| Formula | System | Method | Remark | Calculated band gap E$_{g}$ (counting any defect levels) [eV] |
|---|---|---|---|---|
| polar orthorhombic (Pca21) HfO$_{2}$ with Al on 6.25% of the cation sites and Ta on 6.25% of the cation sites | Hf$_{28}$Al$_{2}$Ta$_{2}$O$_{64}$ SQS supercell, one configuration, matched to the polar phase's (001) plane at +2% biaxial strain, own lowest-energy orientation | HSE06 on r2SCAN+rVV10 geometries | not checked against measurements | 5.48 |